First-principles data

crystal & system & theory & remark & result \\
\hline
Si(110), with one H on each top Si atom & etch step (*Si)(*SiH)2SiH + CF2(g) → (*Si)(*SiH)SiH-CF2-*SiH (CF2 inserting into the Si-Si chain bond), 1.25 nm² cell & HSE06-D3(BJ)//r²SCAN+rVV10 & not checked against measurements & reactant adsorption energy (negative if bound) -0.13 eV; relative energy of the product (separated reactants = 0) -1.50 eV \\
hydroxylated α-cristobalite SiO2(101) with 4.9 single silanols per nm² & reaction O-Si(nPr)(OMe)2* + H → O-Si(nPr)(OMe)* + MeOH (ligand's removal by a hydrogen atom; following O-H* + Si(nPr)(OMe)3 → O-Si(nPr)(OMe)2* + MeOH; the grafted Si is bonded to one O of the surface), 1.63 nm² cell & HSE06-D3(BJ)//r²SCAN+rVV10 & not checked against measurements & adsorption energy before reaction (negative if bound) -0.02 eV; reaction energy ΔE, separated reactants → separated products 0.81 eV; E_rxn with the gaseous product still adsorbed, relative to the separated reactants 0.46 eV; energy of desorption of the gaseous product 0.35 eV \\